Computed values

| Crystal | Space group | Functional | Electron mean free path λ at 300 K (r2SCAN, with any SOC correction) [nm] | r2SCAN electron-phonon resistivity at 300 K, SOC-corrected where applicable [μΩ·cm] | Electrical resistivity of a square nanowire 8 nm wide at 300 K (r2SCAN, with any SOC correction) [μΩ·cm] | Drude momentum relaxation time of electrons at 300 K in r2SCAN, with any spin-orbit coupling correction included [fs] | Electrical resistivity anisotropy ratio (max/min) | Minimum eigenvalue of the electron-phonon resistivity tensor ρe-ph at 300 K [μΩ·cm] |
|---|---|---|---|---|---|---|---|---|
| Ge₃Sb₃Sc₁₀ | P6̄2m | the Boltzmann equation for a metal (on r2SCAN's electron-phonon coupling, with PBEsol's spin-orbit correction) | 3.9 | 72.41 | 97.7 | 14.2 | 1.11 | 67.70 |